DFT results

Crystal & Symmetry & System & Functional & Remark & Calculated band-gap energy [eV] & measured \\
\hline
rhombohedral AlZnBa$_2$ & R3m & - & PBEsol & - & 0.00 & - \\
Pt2CuGa & I4/mmm & (100) surface, 7.9 Å film & HISS+SOC & - & 0.00 & - \\
Nb2MoCo & Fm-3m & - & PBEsol & - & 0.00 & - \\
tetragonal Pb$_3$MgS$_2$SeTe & I4mm & - & HSE06 & - & 1.17 & - \\
AsSeCl & P63mc & - & HISS & - & 1.96 & - \\
monoclinic germanium telluride & C2/m & - & HSE06+D3(BJ) & - & 0.00 & GeTe (R3m): optical gap = 0.8 eV (crystalline, approximate absorption edge, probably Burstein-shifted above the true gap) \\
CdZn4S2Te3 & R3m & (11-20) surface, 6.2 Å film & HSE06 & - & 2.64 & - \\
Ti4NbCN4 & I4/mmm & - & HISS & - & 0.00 & - \\
tetragonal In$_3$Sc$_2$ & P4/m & - & v2-sregTM & - & 0.00 & - \\
monoclinic W$_2$S$_3$Te & C2/m & ultrathin sheet, 4L & r²SCAN+D3(BJ) & - & 0.86 & - \\
trigonal In$_5$AgNi$_2$Pd$_2$ & P3m1 & (11$\bar{2}$0) face, film thickness 4.4 Å & HSE06 & - & 0.00 & - \\
Ge2STe & P21/m & (010) surface, 10.0 Å film & HSE06 & - & 1.29 & - \\
orthorhombic BiPdCa & Pnma & (100) face, film thickness 14.8 Å & r2SCAN & - & 0.00 & - \\
ScTiSnN & P63mc & (11-20) surface, 7.9 Å film & r2SCAN & - & 0.00 & - \\
tetragonal InRh$_2$Ta$_2$ & I4/mmm & (101) face, film thickness 9.3 Å & HISS & - & 0.00 & - \\
tetragonal CuSr$_2$ & I4/mmm & (101) face, film thickness 11.0 Å & HSE06 & - & 0.00 & - \\
monoclinic NiHf$_2$GeSi & C2/m & - & HISS & - & 0.00 & - \\
triclinic MgCaP$_2$Te$_3$Se$_3$ & P1 & - & HSE06+D3 & - & 2.28 & - \\
tetragonal Ru$_2$CaC$_2$ & I4/mmm & (100) face, film thickness 3.8 Å & r²SCAN+SOC & - & 0.00 & - \\
trigonal Mn$_6$CN$_2$ & P$\bar{3}$1m & - & HSE06 & - & 0.00 & - \\
tetragonal americium oxychloride & P4/nmm & (101) face, film thickness 13.6 Å & HSE06 & doubtful & 1.87 & - \\
rhombohedral Ni$_2$BaSi & R$\bar{3}$m & - & HISS & - & 0.00 & - \\
CsHgInCl6 & P312 & (11-20) surface, 6.8 Å film & HSE06 & - & 4.73 & - \\
tetragonal Co$_4$YBaP$_4$ & P4/mmm & - & r2SCAN & - & 0.00 & - \\
PrNi5 & P6/mmm & - & PBEsol & - & 0.00 & band gap = 0 eV (hexagonal, a metal, no gap) \\
orthorhombic thallium oxychloride & Pmmn & ultrathin sheet, 2L & HSE06+D3 & - & 2.12 & - \\
rocksalt thorium mononitride & - & (001) face, film thickness 15.4 Å & r2SCAN & - & 0.00 & - \\
orthorhombic lead sesquioxide & Pnma & (001) face, film thickness 11.7 Å & HISS & doubtful: the cells may differ in a second way, such as a distortion that only some of them made, so their differences needn't come from the stated change & 2.52 & - \\
TeSe2 & R-3m & sheet, 3 layers & r²SCAN+D3(BJ) & - & 0.42 & - \\
triclinic PbSnCd$_2$P$_3$Sb & P1 & - & r²SCAN50 & - & 2.05 & - \\
MnPdTe4 & P2/m & - & BEEF-vdW & - & 0.00 & - \\
monoclinic CrCuBaTeS$_2$ & P2$_1$/m & - & HSE06 & - & 1.11 & - \\